## WMoPt2Al4 in Pmmm
r²SCAN results
density of states N(E) averaged over approximately E_F ± 0.2 eV: 0.590 states/eV per atom